formula & theory & remark & migration barrier of the pair of substitutional Ti and a vacancy on Al sites (along [001]) [eV] & migration barrier of the Ti interstitial or interstitialcy (along [001]) [eV] & migration barrier of the Ti interstitial or interstitialcy (along [1-30]) [eV] \\
\hline
Ti diffusion along the Σ5 (310)[001] symmetric tilt grain boundary in fcc Al & r²SCAN & this method missed its lab check & 1.23 & 1.09 & 1.43 \\